First-principles data

amorphous In-Ga-Zn oxide (In:Ga:Zn = 5:1:6), Zn atom (bonded to 4 O; 2.91 Å from the defect) at interstitial H (charge -1; as H on metal; nearest metals In at 2.1 Å, In at 2.2 Å, In at 2.2 Å, In at 2.9 Å and Zn at 2.9 Å) by r²SCAN (remark: such values missed their lab check; a learned potential made the glass; usually not the lowest form at this charge) => ⁶⁷Zn C_Q 13.6 MHz, electric field gradient asymmetry parameter 0.16
amorphous In-Ga oxide (In:Ga = 1:1), In atom (bonded to 5 O; 3.87 Å from the defect) at interstitial H (charge +1; as a hydroxyl; nearest metals Ga at 2.4 Å, In at 2.7 Å, Ga at 3.0 Å, Ga at 3.0 Å and In at 3.1 Å) by r²SCAN (remark: such values missed their lab check, which had only other elements; a learned potential made the glass) => ¹¹⁵In nuclear quadrupole coupling constant (C_Q) -173 MHz, electric field gradient asymmetry parameter 0.74
β-trisilicon tetranitride, (Hf_Si + Mg_Si) complex, charge -1, C1 but nearly Cs symmetry, local vibrational mode: the highest of 2, mostly of atoms other than the defect's Mg by PBEsol at r2SCAN's lattice => mode frequency (harmonic) 1195 cm⁻¹
reaction Rh(hfac)* → Rh* + hfac* on Rh(211), hfac: hexafluoroacetylacetonate by rev-vdW-DF2 (remark: this method puts whole depositions too far uphill) => energy of reaction with all species adsorbed separately 0.01 eV
hydroxylated m-HfO2 (-111) surface, terminal OH density 2.3 nm⁻² and bridging OH density 2.3 nm⁻², following replacement of 0.8 OH nm⁻² by Cl, reaction OH(surface) + HCl(g) → Cl(surface) + H2O(g), surface area of 1.31 nm² per cell by r2SCAN+rVV10 (remark: not checked against measurements) => average reaction energy from zero to this coverage -0.56 eV
clean Ru(0001), reaction Ru(tmm)(CO)3 → Ru(tmm)(CO)3* (between the inhibitors; Ru(tmm)(CO)3 = tricarbonyl(trimethylenemethane)ruthenium) at a full inhibitor layer of butylamine (bound by BuNH2 → C4H10N* + ½ H2; 2.5 per nm²), A = 1.57 nm² per cell by optB88-vdW//r2SCAN+rVV10 (remark: not checked against measurements; the inhibitors move aside, over an unknown barrier; the top may be a constrained point on the way into the layer) => energy of the transition state with respect to the separated reactants 0.51 eV, surface reaction barrier starting from the adsorbed state 1.32 eV
AlN (aluminium nitride), point defect Hg_Al, q = -1 by r²SCAN => average partial charge from Bader analysis of 4 nitrogen atoms 2.2 Å away from the defect center -2.13 e, average partial charge from Bader analysis of 9 aluminum atoms 3.1 Å away from the defect center 2.40 e, Bader atomic charge at a single N site (distance to defect centre: 3.2 Å) -2.39 e, Bader atomic charge at a single Al site (distance to defect centre: 3.2 Å) 2.40 e
t-phase HfO2 (space group P42/nmc) with 12.5 cation% Gd and 12.5 cation% Nb, cell and ions relaxed to zero stress, single Hf24Gd4Nb4O64 SQS cell by HSE (remark: not checked against measurements; the tetragonal cell is distorted, and is tetragonal only on average) => ⟨ε∞⟩ 4.51